DFT results

We ran HSE06 + spin-orbit coupling on conduction-band electrons in alpha-magnesium pyrovanadate (remark: The electrons are so heavy that they may hop rather than move in bands, which the calculation assumes) and found that its thermoelectric power (TEP) at 900 K with doping of 1e+18 per cubic centimetre is -908 uV/K, its thermoelectric power (TEP) at 900 K with doping of 1e+19 per cubic centimetre is -710 uV/K, its thermoelectric power (TEP) at 900 K with doping of 1e+20 per cubic centimetre is -511 uV/K and its thermoelectric power (TEP) at 900 K with doping of 1e+21 per cubic centimetre is -313 uV/K.

When BiInSe$_{2}$ (No. 160) is calculated with r²SCAN and r²SCAN+rVV10, the ε(0) is 64.8.

When ullmannite-type IrSbSe is calculated with r²SCAN, the ε(0) is 20.4.

When Sr$_{2}$Pd$_{3}$Ag (No. 166) is calculated with r²SCAN, the a-axis resistivity at 300 K is 14 μΩ cm and the resistivity ρ$_{c}$ at T = 300 K is 11 μΩ cm.